a 5-atom Mn cluster on the clean TiSi2 (C54) (001) surface (most stable flat-lying geometry) was studied in r2SCAN+rVV10 (remark: the thin slab distorts; the surface is metastable, as it has a lower form), where its shortest Mn-Mn distance within the cluster equals 2.74 Å, its shortest distance to a surface Si atom equals 2.41 Å, its net Bader charge on the cluster equals 0.58 e, its net Hirshfeld spin moment on the cluster equals 19.9 μB and its adhesion energy against the free cluster frozen in this shape (positive if bound) equals 11.17 eV.